Calculations on SnPbGe5Se5Te2 (Imm2) with r²SCAN (remark: doubtful: the gap is so narrow that the bands may be inverted) yield a conduction-band effective mass of 0.17 m₀.
Calculations on In3GaSb4 (Amm2) with HSE yield a mean atomic volume of 35 A^3/atom.